LDA on rescaled PBEsol geometries gives the (6 -1 1)-oriented surface of ruthenium aluminide (Pm-3m, no. 221) (unreconstructed, vicinal to Al-ended (100), third lowest-energy edge termination in PBEsol at midway chemical potentials, whose least coordinated atom is Al with 7 neighbours, with 1 fewer Al atom per period than the crystal and its terraces would have) (remark: not checked against measurements) a work function of 4.0 eV.

r2SCAN gives the O_i-W_In associate in IGZO (P2/m, no. 10) (Ga and Zn ordered in rows, charge +3, C1 symmetry, local vibrational mode: the only one found about its light atoms, mainly a stretch of O-O) (remark: further local modes may be missing) a share of the mode's kinetic energy (on the defect's O) of 0.57 and a share of the mode's kinetic energy (on an O 1.43 Å from the defect's O) of 0.42.

PBE0-D3(BJ)/SMD//B3LYP-D4 predicts that OH⁻-induced splitting of B(OH)2-NHSiH3 (SiBN model cluster) at its B–N bond under aqueous conditions (3 additional explicit H₂O, etchant at 1 mol L⁻¹, associative reaction path) (remark: this method missed its lab check) has a Gibbs energy barrier at 25 °C (largest rise from the reactants or any minimum reached first) of 58.8 kJ/mol and a log10 of the Eyring rate per bond in s⁻¹ (25 °C, 1 mol/L of etchant) of 2.5.

transition-state theory on rev-vdW-DF2//r²SCAN+rVV10 gives the reaction O-[C6H11]* + Ru(EtCp)2 → O-Ru(EtCp)* + [C6H11]EtCp (Ru(EtCp)2 = bis(ethylcyclopentadienyl)ruthenium) at a full inhibitor layer of 3-hexyne (bound by hexyne + H* → C6H11*; 2.7 per nm²), less one molecule per cell, on amorphous TiO2 with 4.1 OH per nm² (1.46 nm² cell, gas at 10 Pa) (remark: not checked against measurements; an unconfirmed saddle; one patch of a glass that a learned potential made; with estimated vibrations) a log10 of the rate constant of the reaction from the adsorbed state in s⁻¹ (250 °C) of -8.3.

PBEsol + Boltzmann transport with a constant relaxation time predicts that CPbZr2 MAX phase (r2SCAN-relaxed structure) (remark: the same calculation in r2SCAN missed its lab check on Hall coefficients for a constant mean free path; so anisotropic that a polycrystal's value can lie far from the mean) has an ordinary weak-field Hall coefficient at 295 K (negative if electron-like) (field along a) of -6.02 ×10⁻¹⁰ m³/C, an ordinary weak-field Hall coefficient at 295 K (negative if electron-like) (field along c) of -2.00 ×10⁻¹⁰ m³/C and an ordinary weak-field Hall coefficient at 295 K (negative if electron-like) (averaged over directions) of -4.68 ×10⁻¹⁰ m³/C.

r2SCAN gives CrB-type SrSi (Cmcm) (r2SCAN structure, axes c < a < b) a ballistic conductance per area (across the (111) plane) of 0.196 ×10¹⁵ S/m².

r²SCAN+rVV10 predicts that a Cl atom (bonded to 2 Ti of the surface) of adsorbed atomic Cl on clean C54-TiSi2(001) slab (coverage 0.64 × 10¹⁴ cm⁻²) (remark: the thin slab distorts; the surface is metastable, as it has a lower form; includes a rearrangement of the slab; a bond of the surface opens) has a shortest bond length Cl-Ti (to the surface) of 2.47 Å, a longest bond length Cl-Ti (to the surface) of 2.54 Å and a height above the adsorbate-free surface's top heavy atom of 1.9 Å.

ωB97M-V//ωB97X-D3(BJ) gives gaseous TiF (name: titanium monofluoride) (remark: the doublet is spin-contaminated, so the true gap may differ much) an electronic energy of the doublet relative to the quartet of 0.35 eV.

optB88-vdW//rev-vdW-DF2 predicts that the reaction CH3C(O)CHC(CH2)O* → CH3C(CH)O* + CH2CO* on Cu(111) (remark: not checked against measurements) has a reaction energy (each species adsorbed separately) of 1.31 eV.

PBE0-D3(BJ) gives gaseous ZnMe(GeH3) a dipole moment of 1.15 D, a HOMO energy of -7.03 eV, a theoretical HOMO-LUMO gap of 6.33 eV, a zero-point energy of 152.1 kJ/mol, a standard entropy at 298 K of 339 J/(mol K) and a harmonic wavenumber of the strongest infrared band of 2107 cm-1.

LDA predicts that rutile-structured TiO2 with Ti-site co-substitution of 1 La and 1 Ta per 8-f.u. supercell (lowest-energy configuration found, relaxed to zero stress, space group P1, parent rutile axes with a ≤ b) (remark: not checked against measurements; the rutile cell is partly reconstructed; undoped rutile TiO2 comes out much too soft; includes local shifts around the defects) has a mean polar displacement of Ti along a of 0.085 Å, a mean polar displacement of Ti along b of 0.093 Å and a mean polar displacement of Ti along c of 0.036 Å.

optB88-vdW//rev-vdW-DF2 gives the HCOOH* + Cl* → HCOO* + HCl* step on the (211) surface of Rh (remark: the same calculation in rev-vdW-DF2 missed its lab check; freeing the products takes more than this barrier; a reactant or product has no intact minimum) an activation barrier from the separately adsorbed reactants of 0.85 eV.

transition-state theory on r²SCAN+rVV10 predicts that the reaction O-[C4H12NSi]* + Ru(EtCp)2 → O-Ru(EtCp)* + [C4H12NSi]EtCp (Ru(EtCp)2 = bis(ethylcyclopentadienyl)ruthenium) at a full inhibitor layer of bis(dimethylamino)dimethylsilane (bound by SiMe2(NMe2)2 + H* → SiC4H12N* + C2H7N; 3.1 per nm²) on amorphous Ta2O5 film surface with an areal OH density of 4.7/nm² (1.27 nm² periodic slab, gas held at 10 Pa) (remark: not checked against measurements; from a constrained structure, not a true saddle; one patch of a glass that a learned potential made; the slab has a lower form; with estimated vibrations) has a Arrhenius activation energy of the reaction from the adsorbed state (250 °C) of 5.78 eV, a log10 of the prefactor of the reaction from the adsorbed state in s⁻¹ (250 °C) of 12.0, a log10 of the rate constant of the reaction from the adsorbed state in s⁻¹ (250 °C) of -43.7 and a log10 of the reaction probability per collision (250 °C) of -56.9.

rev-vdW-DF2 predicts that H2O(ads) → OH(ads) + H(ads) on IrAl(110) with mixed Al/Ir termination has a O-H distance in the transition state (breaking bond) of 1.34 Å, a magnitude of the transition state's imaginary frequency (rigid slab) of 1118 cm-1, a net Bader charge on the adsorbate in the transition state of -0.44 e and a zero-point correction to the forward barrier of -0.18 eV.

ωB97M-V//ωB97X-D3(BJ) gives the reaction CoI(CO)3(g) + e⁻ → Co(CO)3⁻(g) + I(g) (remark: not checked against measurements; the double hybrid and the other functionals disagree; a ground state's spin is unsure) a thermochemical threshold energy at 0 K of 1.18 eV.

HSE06 on r²SCAN geometries gives a Zn atom (bonded to 4 O; 3.73 Å from the defect) at an O vacancy holding one H (charge -1; as H on metal; the missing O was bonded to 4 Zn; nearest metals Zn at 1.8 Å, Zn at 1.9 Å, Zn at 2.1 Å, Zn at 2.7 Å and Zn at 3.1 Å) in indium zinc oxide (amorphous, 1 In per 5 Zn) (remark: such values missed their lab check; a learned potential made the glass; it may ionize in a larger cell; metals trap two of the electrons, and in HSE06 such forms are almost never as stable as charge +1) a quadrupole coupling C_Q of ⁶⁷Zn of 12.5 MHz.